DFT results

crystal  space group  case  functional  remark  result
GeSi5C5Sn  No. 156  -  GFN1-xTB (tight binding)  -  density of electronic states g(E) within roughly 0.4 eV on either side of the Fermi level 0.079 states/eV per atom
β-LiPb  -  -  PBE  -  density of electronic states g(E) within roughly 0.4 eV on either side of the Fermi level 0.363 states/eV per atom
niobium hemicarbide  No. 164  substitutional P impurity at the C site (P_C), 1 in 9  PBEsol  -  density of electronic states g(E) within roughly 0.4 eV on either side of the Fermi level 0.526 states/eV per atom
MgAl5  C2/m  -  BLYP  -  density of electronic states g(E) within roughly 0.4 eV on either side of the Fermi level 0.406 states/eV per atom
Nb2W2Se5Te3  No. 156  neutral Nb antisite on the W site (Nb_W) (site 2 of 2), 36-atom cell  r2SCAN  doubtful  density of electronic states g(E) within roughly 0.4 eV on either side of the Fermi level 0.501 states/eV per atom
Ag2Mg2CO  No. 160  substitutional P impurity at the C site (P_C), under -0.8% of biaxial strain in the (0001) plane (on the ordered crystal's own axes), 1 in 4  PBEsol  -  density of electronic states g(E) within roughly 0.4 eV on either side of the Fermi level 0.251 states/eV per atom
AgTa2Sb3  No. 115  neutral Sb vacancy (V_Sb) (8-fold site), 24-atom cell  PBE  -  density of electronic states g(E) within roughly 0.4 eV on either side of the Fermi level 0.650 states/eV per atom
ThCr2Si2-type BaPd2As2  No. 139  substitutional K impurity at the Ba site (K_Ba), 1 in 5  r2SCAN+rVV10  -  density of electronic states g(E) within roughly 0.4 eV on either side of the Fermi level 0.485 states/eV per atom
BaAlSi  No. 187  -  r2SCAN  -  density of electronic states g(E) within roughly 0.4 eV on either side of the Fermi level 0.485 states/eV per atom
ordered Sn0.3Ge0.3Si0.4  No. 160  -  r2SCAN  -  density of electronic states g(E) within roughly 0.4 eV on either side of the Fermi level 0.044 states/eV per atom
yttrium hexaboride  No. 221  -  revTPSS  -  density of electronic states g(E) within roughly 0.4 eV on either side of the Fermi level 0.121 states/eV per atom
Hf2SSe2Te  No. 156  -  r2SCAN  doubtful  density of electronic states g(E) within roughly 0.4 eV on either side of the Fermi level 0.123 states/eV per atom
SrAlSi  No. 187  neutral Sr vacancy (V_Sr), 24-atom cell  PBEsol  -  density of electronic states g(E) within roughly 0.4 eV on either side of the Fermi level 0.377 states/eV per atom
MgSnSb2  R3m  neutral Mg vacancy, 28-atom cell  LDA  -  density of electronic states g(E) within roughly 0.4 eV on either side of the Fermi level 0.345 states/eV per atom
ordered Ta0.25Nb0.75O2  No. 47  -  optB86b-vdW  -  density of electronic states g(E) within roughly 0.4 eV on either side of the Fermi level 0.467 states/eV per atom
rock-salt yttrium monoantimonide  No. 225  substitutional La impurity at the Y site (La_Y), 1 in 16  PBE  -  density of electronic states g(E) within roughly 0.4 eV on either side of the Fermi level 0.158 states/eV per atom
ordered PtGe0.5Si0.5  No. 99  neutral Si antisite on the Ge site (Si_Ge), 32-atom cell  RPBE  -  density of electronic states g(E) within roughly 0.4 eV on either side of the Fermi level 0.187 states/eV per atom
Ag  Fm-3m  Li substituting for Ag, 3.7% Li  PBEsol  doubtful  density of electronic states g(E) within roughly 0.4 eV on either side of the Fermi level 0.274 states/eV per atom
ordered Zr0.8Ti0.2C  No. 12  neutral C vacancy (V_C) (next to 1 Ti and 5 Zr), 30-atom cell  PBEsol  doubtful  density of electronic states g(E) within roughly 0.4 eV on either side of the Fermi level 0.208 states/eV per atom
V2AlO4  I41/amd  -  PBEsol  doubtful  density of electronic states g(E) within roughly 0.4 eV on either side of the Fermi level 0.384 states/eV per atom
La2Zn17  No. 166  substitutional Zr impurity at the La site (Zr_La), 1 in 4  r2SCAN  -  density of electronic states g(E) within roughly 0.4 eV on either side of the Fermi level 0.233 states/eV per atom
TaVC  P3m1  -  PBEsol  -  density of electronic states g(E) within roughly 0.4 eV on either side of the Fermi level 0.511 states/eV per atom
BaAl4  No. 71  neutral Al vacancy (V_Al) (4-fold site), under -3% of biaxial strain in the (100) plane, 25-atom cell  PBE  -  density of electronic states g(E) within roughly 0.4 eV on either side of the Fermi level 0.330 states/eV per atom
TiWCN  No. 156  -  PBEsol  -  density of electronic states g(E) within roughly 0.4 eV on either side of the Fermi level 0.455 states/eV per atom; spin polarisation near the Fermi level -2.21 %; maximum atom-resolved spin moment 0.256 μB
HfTaSi  No. 62  -  optB88-vdW  -  density of electronic states g(E) within roughly 0.4 eV on either side of the Fermi level 0.503 states/eV per atom
ordered W0.5Mo0.5N  No. 156  substitutional B impurity at the N site (B_N) (site 4 of 4), 1 in 16  r2SCAN+rVV10  -  density of electronic states g(E) within roughly 0.4 eV on either side of the Fermi level 0.320 states/eV per atom
Ga2NP  P3m1  Si substituting for Ga (next to 1 N), 25% Si  LDA+SOC  doubtful  density of electronic states g(E) within roughly 0.4 eV on either side of the Fermi level 0.193 states/eV per atom
tantalum(III) nitride  No. 187  under -2.4% of biaxial strain in the (0001) plane  r2SCAN  -  density of electronic states g(E) within roughly 0.4 eV on either side of the Fermi level 0.034 states/eV per atom
ordered Sn0.4Si0.6  No. 8  neutral Sn antisite on the Si site (Sn_Si) (site 6 of 6), 30-atom cell  r2SCAN  -  density of electronic states g(E) within roughly 0.4 eV on either side of the Fermi level 0.111 states/eV per atom
Cu3Au-type PtNi3  -  -  vdW-DF-cx  -  density of electronic states g(E) within roughly 0.4 eV on either side of the Fermi level 1.553 states/eV per atom; spin polarisation near the Fermi level -53.62 %; maximum atom-resolved spin moment 0.686 μB
Ir2PtNiSi4  No. 6  substitutional Zn impurity at the Ir site (Zn_Ir) (next to 2 Ir, 2 Ni and 6 Si), 1 in 8  LDA  -  density of electronic states g(E) within roughly 0.4 eV on either side of the Fermi level 0.231 states/eV per atom
germanium  No. 194  substitutional Zn dopant (Zn_Ge) (site 1 of 2), 1 in 36  PBEsol  -  density of electronic states g(E) within roughly 0.4 eV on either side of the Fermi level 0.466 states/eV per atom